DFT results

[r²SCAN+rVV10] Rb3SnS3 (space group C2/m): Vzz(Sn) = -4.86 ×10²¹ V/m², (Vxx − Vyy)/Vzz at the Sn site = 0.06